## reaction Ni(EtCp)2* → Ni(cyclo[C(CHCH3)CHCHCHCH])(EtCp)* + H* on Ni/Si-terminated NiSi(111) precovered with 5.2 Cl per nm², lateral cell area: 1.54 nm²
RPBE//rev-vdW-DF2 results
remark: the layer rearranges into a higher form than its reference, and a lower one may exist; the search may have missed a lower arrangement of the layer
ΔETS relative to the clean surface (gas-phase reference for both): 1.25 eV

## Al–F bond cleavage in surface-bound Al(CH3CH(CH2)CH3)2F, giving adsorbed Al(CH3CH(CH2)CH3)2 and adsorbed F, on Al-terminated D023 ZrAl3(110)
harmonic transition-state theory on optB88-vdW//rev-vdW-DF2 results
remark: the same calculation in rev-vdW-DF2 missed its lab check on barriers
log10 k_fwd (s⁻¹) at 200 °C: 8.7
log10 k_fwd (s⁻¹) at 300 °C: 9.5
log10 k_fwd (s⁻¹) at 400 °C: 10.0
log₁₀(k_−1/s⁻¹), reverse step, per site with θ = 1 for each reacting adsorbate, T = 300 °C: 10.8
reactive sticking coefficient at 300 °C (log10): 0.0

## the reactant complex of the gas-phase ligand exchange SiH2F2 + BH3 → SiH3F + BH2F, singlet
ωB97X-D3(BJ) results
ΔS(298 K, 1 bar) relative to separated reactants: -142.8 J/(mol K)
Si–B distance for the extra bond between the two reactants: 1.95 Å
Si–B Mayer BO (additional inter-reactant bond): 0.61
Si–H distance for the extra bond between the two reactants: 1.93 Å
Si–H Mayer BO (additional inter-reactant bond): 0.27
H–B distance for the extra bond between the two reactants: 1.25 Å

## fluorinated m-HfO2(-111) slab with 18.3 F atoms per nm² of surface, surface Hf atom (bonded to 3 O and 4 F, and to F of the adsorbate; 2.1 Å below the adsorbate-free surface's top heavy atom) beside intact adsorbed HF, adsorbed at a surface density of 0.76 × 10¹⁴ per cm²
r2SCAN on r2SCAN+rVV10 geometries results
remark: the surface is metastable, as it has a lower form; a bond of the surface opens
ground-state Bader charge of Hf: 2.74 e
q_Bader(Hf) with the core hole (hole charge included): 2.93 e

## TS of the protolysis Sn(CH3O)Cl3(g) + CH3OH(g) → Sn(CH3O)2Cl2(g) + HCl(g), singlet pathway
ωB97X-D3(BJ) results
imaginary frequency ν‡ (absolute value): 318 1/cm
Hirshfeld charge of the first reactant fragment: -0.04 e

## freestanding HfO2 membrane with (-111) faces and 6 cation layers, derived from the monoclinic P21/c polymorph, 2 H2O adsorbed per face, 2 Gd for Hf and 1 O vacancy per 44 Å² cell, dopants in the second cation layer
one-shot HSE06 on r2SCAN+rVV10 orbitals and geometries results
remark: not checked against measurements; sensitive to the arrangement of H; the k-mesh can miss a band edge; 4f levels left out
ionization energy of the surface near the dopants: 6.91 eV
IE (face away from the dopants): 7.26 eV
electron affinity (E_vac − EC), near-dopant face: 1.11 eV
surface electron affinity on the side of the slab furthest from the dopant atoms: 1.46 eV
computed band gap Eg (counting any surface states): 5.80 eV

## bare β-Si3N4 (0001) surface, F atom (bonded to Si of the surface; F-surface Si 1.61 Å) of reacted MoF6 (split into F3Mo (on N) and 3 × F (on Si)), adsorbed at a surface density of 0.67 × 10¹⁴ per cm²
r2SCAN on r2SCAN+rVV10 geometries results
remark: the surface is metastable, as it has a lower form; other products may be lower
ground-state Bader charge of F: -0.87 e
q_Bader(F) with the core hole (hole charge included): -0.07 e
adsorbate's uptake of Bader electrons in response to core ionisation (overstates the charge transfer): 0.15

## cubic BN [#216], Mn_{B}, charge 0, spin 2, about D2d symmetry, nucleus: B with 4 N at 1.55 to 1.57 Å, 4.44 Å from the atom with the most spin, mean of 12 alike
r2SCAN on HSE06 geometries results
remark: the ground state is unsure
¹¹B quadrupolar coupling constant CQ: -0.10 MHz
Voronoi spin population of the atom: 0.000 electrons

## N2O on the 2×1 Ge(100) surface, each dimer half OH- and half H-terminated, with the OH ends all on one side of the row, coverage 0.78 per nm², reacted: split into N2 (unbound) and O (on Ge), 1 N-O bond opened
HSE06-D3//r2SCAN+rVV10 results
remark: not checked against measurements; other products may be lower
ΔE_ads, reactive, from the gas phase (exothermic < 0): -3.29 eV

## wurtzite GaN, Ag_{Ga}, charge 0, spin 1, about Cs symmetry, nucleus: Ga with 4 N at 1.92 to 1.95 Å, 3.85 Å from the atom with the most spin, mean of 2 alike
HSE06 hybrid DFT results
remark: the isotropic part lacks core polarization
⁶⁹Ga isotropic hyperfine coupling: -10.1 MHz
anisotropic part (A∥ − a_iso)/2 of the ⁶⁹Ga hyperfine interaction: 1.08 MHz

## rock salt AlN with P on 2.08% of the anion sites, stress-free, Al48PN47 cell
DFT-LDA results
remark: not checked against measurements
a lattice parameter: 4.038 Å

## the aqueous cleavage of the Si-O bond of Si(CH3)2(OH)-OSi(OH)3 (a cluster model of a low-k organosilicate) by two HF, 3 further explicit waters, etchant at 1 mol/L, its parts already together, associative path
ωB97M-V/SMD//B3LYP-D4 results
remark: this method missed its lab check; the change with temperature is unreliable
Gibbs free energy of activation ΔG‡ at 80 °C for the greatest climb from the reactants or any previously reached minimum: 77.4 kJ/mol
common logarithm of the transition-state theory (TST) rate per bond per second with 1 molar pre-associated etchant at 80 °C: 1.4